Computed values

Formula; Space group; Case; Method; Remark; Magnetic moment per atom [Bohr magnetons per atom]
MnAl; P4/mmm; (101) surface, 6.4 Å film; PBEsol; -; 1.29
CeBr3(10-10) surface; P63/m; 13.8-Å-thick slab; HISS; -; 0.25
Ni4MnGe; -; (100) film, ~11 Å thick, indexed on the ordered crystal's axes, outermost Ni replaced by Fe; r2SCAN; -; 1.38
Cr3W2ZrN6; P312; -; MS-PBEl; -; 0.46
VO2(1 0 0) surface; Cmcm; 8.4-Å-thick slab; PBEsol; -; 0.33
Ni4PtCo2(1 0 0) surface; Imm2; 5.1-Å-thick slab; WC; -; 1.01
NiRbBr3(10-10) surface; P63/mmc; 18.8-Å-thick slab; HISS; not the ground state; 0.40
SnVS4; Pmn21; sheet, 1L; HSE06+D3(BJ); -; 0.17
K2NiF4-type CrSr2O4(0 0 1) surface; -; 12.6-Å-thick slab; LDA; -; 0.26
Ba3MnSb2O6; P-3m1; (10-10) surface, 10.0 Å film; r2SCAN; -; 0.42
Ni2PtCo(1 0 0) surface; I4/mmm; 3.6-Å-thick slab; HSE06; -; 1.19
CoMg2Li9O3; P-3m1; -; r²SCAN-L; -; 0.05
Mn2Rb3Br7(0 0 1) surface; I4/mmm; 13.6-Å-thick slab; r²SCAN+rVV10; not the ground state; 0.83
Au6Pd2Cr(1 0 0) surface; C2/m; 11.5-Å-thick slab; TASK; not the ground state; 0.49
CdCo2F6; P-31m; (10-11) surface, 13.2 Å film; r²SCAN+rVV10; -; 0.67
URh2Ge2; P4/nmm; (100) surface, 6.2 Å film; rVV10; "not the ground state; doubtful: the cell's symmetry or starting geometry may have kept it from a lower structure"; 0.54